First-principles data

With r2SCAN+rVV10, we obtain for the reaction SiH2Br2(g) → SiH2Br* + Br* (dissociative adsorption) at two bonded surface atoms (bare Si and bare Si) on Si(110) (rest of the surface covered with H) (1.25 nm² cell) a length of the new Si-Si bond in the product of 2.36 Å and a length of the new bromine–silicon bond in the reaction product of 2.26 angstrom.
With r2SCAN+rVV10, we obtain for the reaction SiH4(g) → SiH3* + H* (dissociative adsorption) at the two atoms of one dimer (bare Si and bare Si) on adsorbate-free Si(001)-2×1 with one Ge atom on the nearest crystallographically similar top site not bonded to the site (2.36 nm² cell) a d(Si-Si) of the new bond, product of 2.34 angstrom and a r(H-Si), bond formed, in the product geometry of 1.49 angstrom.